First-principles data

| Compound | Symmetry | Case | Theory | Calculated Eg [eV] | experiment |
|---|---|---|---|---|---|
| Hf2IrSi2 | - | (100) film, about 8 Å thick (on the ordered crystal's own axes), with Ni for the outermost Ir | GGA-PBEsol | 0.0 | - |
| Sc₃Au₂Cu (110) surface | #123 | 7.0 Å film | HSE | 0.0 | - |
| Pd₆InSb | #139 | - | optB86b-vdW | 0.0 | - |
| Cd4TeSe2S | Cm | - | mBJ | 1.8 | - |
| TaNbC | P3m1 | (11-20) surface, 4.7 Å film | HSE | 0.0 | - |
| Cu₃Sn | #221 | - | GGA-PBEsol | 0.0 | Cu3Sn (phase not stated): band gap = 0 eV (a metal, no gap) |
| BaSr5Sn2Te8 | Amm2 | - | LDA | 1.0 | - |
| NiSn₆Bi (110) surface | #12 | 3.4 Å film | HSE | 0.0 | - |
| RhNi3Si2 | Pmc21 | (110) surface, 9.6 Å film | r²SCAN | 0.0 | - |
| Mg₂ScZn (100) surface | #139 | 9.0 Å film | GGA-PBEsol | 0.0 | - |
| KGeO₆I (112̄0) surface | #149 | 5.0 Å film | LDA | 1.5 | - |
| LaScTiIr₂ | #119 | - | optB86b-vdW | 0.0 | - |